DFT results

Within r2SCAN meta-GGA, tetragonal AuPdPtZn [P4mm, #99] is found to have a real permittivity ε′ at 633 nm of -7.2 and a dielectric loss factor ε″ at 633 nm wavelength of 21.

monoclinic Na2S4SbTm [P2/m, #10] was studied in r2SCAN shifted to the HSE06 gap, where its refractive index (589 nm, nearly ⊥ ab plane) equals 2.66, its refractive index along the b axis at 589 nm equals 3.02 and its refractive index n at 5° from [100] (λ = 589 nm) equals 3.08.

monoclinic CrLi3Se6V2 [C2/m, #12] was studied in r2SCAN meta-GGA, where its V–Se nearest-neighbor distance equals 2.51 angstrom, its Cr–Se nearest-neighbor distance equals 2.54 angstrom and its Li–Se nearest-neighbor distance equals 2.69 angstrom.

Within r2SCAN+rVV10, C22H24O4S2 [P-1] is found to have an average Bader charge of C of 0.15 e, an average Bader charge of H of 0.06 e, an average Bader charge of O of -1.19 e and an average Bader charge of S of -0.01 e.

hexagonal Fe6Ge6Hf [P6/mmm, #191] was studied in r2SCAN meta-GGA, where its average Bader charge of Hf equals 1.55 e, its average Bader charge of Fe equals 0.15 e and its average Bader charge of Ge equals -0.41 e.

Within r2SCAN meta-GGA, monoclinic Cu4KMgO13V3 [P2_1/m, #11] is found to have a V–O nearest-neighbor distance of 1.66 angstrom, a Cu–O nearest-neighbor distance of 1.90 angstrom, a Mg–O nearest-neighbor distance of 2.01 angstrom and a K–O nearest-neighbor distance of 2.78 angstrom.

Within HSE06 hybrid DFT, NiRhF6 [P312] is found to have a calculated smallest direct gap of 2.06 eV.

orthorhombic AgLa5O7S5Ti2 [Pnma, #62] was studied in r2SCAN meta-GGA, where its Ag 4d orbital occupancy per atom equals 9.8, its barycentre of the filled part of the Ag 4d band referenced to the valence band edge Ev equals -3.24 eV, its La 5d orbital occupancy per atom equals 1.4, its barycentre of the filled part of the La 5d band referenced to the valence band edge Ev equals -3.12 eV, its La 4f orbital occupancy per atom equals 0.2 and its barycentre of the filled part of the La 4f band referenced to the valence band edge Ev equals -2.12 eV.

Within r2SCAN meta-GGA, hexagonal As2NiTi2 [P6_3/mmc, #194] (remark: metallic, and in good metals electrons carry most of the heat) is found to have a bulk/shear modulus ratio of 2.27, a speed of longitudinal sound waves of 5.88 km/s, a transverse sound velocity of 3.10 km/s, a mean sound velocity vm of 3.46 km/s, a Debye temp. of 415 K and a theoretical minimum κL of 1.1 W/mK.

Within r2SCAN meta-GGA, MgPd8Sb2 [Immm] is found to have a ρλ figure of merit along the worst transport axis of 22.8 ×10⁻¹⁶ Ω m².

orthorhombic AlBiMg6 [Amm2, #38] was studied in r2SCAN meta-GGA, where its single-crystal elastic constant C11 equals 76.9 GPa, its single-crystal elastic constant C12 equals 30.8 GPa, its single-crystal elastic constant C13 equals 26.1 GPa, its single-crystal elastic constant C22 equals 63.0 GPa, its single-crystal elastic constant C23 equals 34.7 GPa and its single-crystal elastic constant C33 equals 71.3 GPa.

Within r2SCAN meta-GGA, cubic CuPdRhZn [F-43m, #216] is found to have a Rh 4d orbital occupancy per atom of 8.7, an occupied Rh 4d band center relative to the Fermi level of -1.83 eV, a Pd 4d orbital occupancy per atom of 9.5, an occupied Pd 4d band center relative to the Fermi level of -2.82 eV, a Cu 3d orbital occupancy per atom of 9.7 and an occupied Cu 3d band center relative to the Fermi level of -2.24 eV.

Within r2SCAN meta-GGA, trigonal ordered Hf0.5Zr1.5CSe [P3m1, #156] is found to have an imaginary dielectric function ε2 (interband only) at 0.5 eV of 39, an imaginary dielectric function ε2 (interband only) at 0.75 eV of 33, an imaginary dielectric function ε2 (interband only) at 1 eV of 33, an imaginary dielectric function ε2 (interband only) at 1.25 eV of 28, an imaginary dielectric function ε2 (interband only) at 1.5 eV of 22 and an imaginary dielectric function ε2 (interband only) at 2 eV of 11.

Within HSE06 hybrid DFT, monoclinic PdTeTl [C2/m, #12] is found to have a calculated band gap of 0.0 eV.

triclinic Br7Fe2H2 [P1, #1] was studied in r2SCAN+U+rVV10, where its ΔE to next VB (same spin) equals 0.07 eV.

monoclinic CrCuS4Zr [P2, #3] was studied in r2SCAN shifted to the HSE06 gap, where its refractive index along the b axis at 589 nm equals 3.94, its refractive index n for 589 nm light polarised at 45° to the c axis equals 3.97 and its refractive index n at 38° from [100] (λ = 589 nm) equals 4.26.

YTh3P4 [Pm-3m] was studied in r2SCAN meta-GGA, where its E_f equals -1.8 eV per atom.

Within r2SCAN meta-GGA, La2YZn2Ga2 [R-3m] is found to have a plasma frequency ωp of 2.94 eV, a r.m.s. Fermi speed of 3.20 ×10⁵ m/s, a resistivity–mean free path product (ρλ) of 20.3 ×10⁻¹⁶ Ω m², a lowest free-carrier plasma energy of 2.25 eV, a maximum plasma frequency of 3.98 eV and a ρλ product along the best axis of 12.5 ×10⁻¹⁶ Ω m².

orthorhombic MgMnNiO9P2 [Pnma, #62] was studied in r2SCAN+U shifted to the HSE06 gap, where its refractive index n along [100] at λ = 589 nm equals 1.97, its refractive index along the b axis at 589 nm equals 1.93 and its index of refraction for c-polarized light (589 nm) equals 1.95.

Within r2SCAN meta-GGA, Sc2ZrRh4Zn [R-3m] is found to have an imaginary dielectric function ε2 (interband only) at 0.5 eV of 84, an imaginary dielectric function ε2 (interband only) at 0.75 eV of 53, an imaginary dielectric function ε2 (interband only) at 1 eV of 40, an imaginary dielectric function ε2 (interband only) at 1.25 eV of 32, an imaginary dielectric function ε2 (interband only) at 1.5 eV of 21 and an imaginary dielectric function ε2 (interband only) at 2 eV of 12.

tetragonal Al4EuPdSi2 [P4/mmm, #123] was studied in r2SCAN meta-GGA, where its ρλ figure of merit along the worst transport axis equals 34.8 ×10⁻¹⁶ Ω m² and its degree of spin polarization of the current equals -1 %.

Within r2SCAN meta-GGA, Ni9SbAs2 [P4/mmm] is found to have a Fermi-level DOS projected onto Ni 3d orbitals (per eV per Ni atom) of 0.92, a Fermi-level DOS projected onto Sb 5s orbitals (per eV per Sb atom) of 0.040, a Fermi-level DOS projected onto Sb 5p orbitals (per eV per Sb atom) of 0.32, a Fermi-level DOS projected onto As 4s orbitals (per eV per As atom) of 0.049 and a Fermi-level DOS projected onto As 4p orbitals (per eV per As atom) of 0.37.

trigonal calcium hexafluoroplatinate (CaPtF6) [P-31c, #163] was studied in r2SCAN meta-GGA, where its bulk/shear modulus ratio equals 1.79, its speed of longitudinal sound waves equals 2.87 km/s, its transverse sound velocity equals 1.62 km/s, its mean sound velocity vm equals 1.81 km/s, its Debye temp. equals 221 K and its theoretical minimum κL equals 0.57 W/mK.

orthorhombic AgCa2Si3 [Fmmm, #69] was studied in r2SCAN meta-GGA, where its average QTAIM atomic volume of Ca equals 14.3 Å3, its average QTAIM atomic volume of Ag equals 25.9 Å3 and its average QTAIM atomic volume of Si equals 24.8 Å3.